Within r2SCAN, orthorhombic CuNbMo14 intermetallic (#65) (at a pressure of 6 GPa) is found to have an electronic density of states near the Fermi level (within about 0.4 eV) of 0.618 states/eV per atom.